| crystal | symmetry | case | method | computed band gap [eV] |
|---|---|---|---|---|
| Sc$_2$NiIn$_2$Sn$_4$ | Cmmm, No. 65 | - | HISS | 0.00 |
| SrLa$_2$Sn$_2$(100) surface | P4/mbm, No. 127 | 4.5 Å thin film | PBEsol | 0.00 |
| TaOI2 | C2/m | - | HISS | 2.09 |
| SrCa$_2$In$_2$Ge(010) surface | Cmcm, No. 63 | 17.5 Å thin film | rev-vdW-DF2 | 0.00 |
| ordered Hf$_{0.2}$Zr$_{0.8}$Se$_2$ | C2/m, No. 12 | 2D form, 2-layer | HSE06+D3 | 1.11 |
| Ba$_5$Sr$_4$(100) surface | I4/mmm, No. 139 | 14.3 Å thin film | HSE06 | 0.00 |
| SrZnGa | Imm2, No. 44 | - | HISS | 0.00 |
| InTaO$_4$(100) surface | Cmmm, No. 65 | 6.8 Å thin film | HSE06 | 3.17 |
| Cs$_2$CdAsH(100) surface | P2$_1$/m, No. 11 | 14.5 Å thin film | N12-SX | 1.22 |
| In$_3$AlN$_3$P(11-20) surface | P3m1, No. 156 | 3.5 Å thin film | HSE12 | 2.81 |
| V$_{11}$Ir(001) surface | Immm, No. 71 | 18.7 Å thin film | r2SCAN | 0.00 |
| Ag5Cu4 | I4/mmm | - | HSE06 | 0.00 |